DFT results

PET-OMat-S (machine-learned potential) predicts that tetragonal Ta$_{5}$Rh [P4/mmm] (+2% biaxial strain in the (001) plane, other dimensions held) has an E$_{strained}$ − E$_{unstrained}$ of 18.61 meV atom⁻¹ and a mean biaxial stress (tension positive) of 8.187 GPa.

SCAN+rVV10 predicts that tetragonal Zn$_{2}$AgGa [P4/mmm] has an electronic DOS in a window of about ±0.2 eV centered on the Fermi energy of 0.276 states/eV per atom.

DFT (r2SCAN) predicts that WMoN [P4/nmm] has a formation energy of -0.18 eV/atom.

DFT (LDA) gives tetragonal NaPdPS$_{4}$ [I4/mcm] (remark: doubtful: it includes the strain energy of another functional's geometry) a formation energy of -0.64 eV/atom.

rVV10 predicts that hexagonal ordered GaSe$_{0.75}$S$_{0.25}$ [P6$_{3}$mc] has a hole eff. mass (directional harmonic avg.) of 0.183 mₑ, a G$_{H}$ of 17.83 GPa, a polycrystalline Young's modulus (Hill) of 45.15 GPa, an elastic tensor component C$_{11}$ of 89.45 GPa and an elastic tensor component C$_{12}$ of 24.54 GPa.

GW (G0W0 from PBEsol) gives tetragonal CsMgTlF$_{4}$ [I4mm] a theoretical bandgap of 6.65 eV.

hybrid DFT (HSE06) gives rhombohedral IrAlF$_{6}$ [R$\bar{3}$] a theoretical bandgap of 4.46 eV.

rVV10 gives monoclinic MoO$_{2}$I$_{2}$ [C2/c] (at 6 GPa) (remark: without LO-TO splitting) a maximum zone-center phonon frequency (no LO-TO splitting) of 838 cm^-1.